tetragonal Pb2CdHgSe4 (space group I-42m, No. 121) by PET-OMAD-S (machine-learned potential) (remark: doubtful: the cell is unstable against strain in DFT) → elastic stiffness coefficient c11 46.46 GPa, elastic stiffness coefficient c12 41.81 GPa, elastic stiffness coefficient c13 41.22 GPa, elastic stiffness coefficient c33 53.93 GPa, elastic stiffness coefficient c44 -15.24 GPa
CsMg4N2As (space group P4/mmm) by PBEsol → median of the optical transition energies 3.900 eV
monoclinic MgGeAl2In2O8 (space group Cm, No. 8) by GAM → average electron effective mass 1.31 m_0
cubic NbCoCu4 (space group F-43m, No. 216), +1.5% biaxial strain in the (001) plane by HSE06 → mean atomic volume 12.6 Å3/atom
triclinic PdSe2Br6 (space group P-1, No. 2) by r2SCAN+D3(BJ) → bulk elastic modulus 12 GPa
tetragonal Nb3Si2 (space group P4/mbm, No. 127), +1.6% biaxial strain in the (100) plane, other dimensions held by WC → density of states within about 0.2 eV of the Fermi energy 0.701 states/eV per atom
tetragonal Ni10AlGaAs2 (space group I4/mmm, No. 139) by SevenNet-l3i5 (machine-learned potential) → formation energy -0.32 eV per atom
rhombohedral SrBi2S4 (space group R-3m, No. 166) by SG4 (remark: doubtful: it includes the strain energy of another functional's geometry) → formation energy -0.81 eV per atom
trigonal Cd2Be2SSe3 (space group P3m1, No. 156) by PBEsol → lowest optical phonon frequency at Γ (imaginary shown as negative) 24.27 1/cm
monoclinic C7H4Br2O (space group P2_1/m, No. 11), +1.5% biaxial strain in the (010) plane by rVV10 → orientationally averaged effective hole mass (harmonic average) 1.285 m_0, E_strained − E_unstrained 0.623 meV atom⁻¹, direction-averaged in-plane stress σ_ip (positive for tension) 0.473 GPa
tetragonal MnAl2 (space group P4/mmm, No. 123), spins parallel by PBEsol (remark: doubtful) → net magnetization 0.33 μB/atom
cubic Ni6BBi2 (space group Fm-3m, No. 225) by PET-OMAD-S (machine-learned potential) → mean atomic volume 12.8 Å3/atom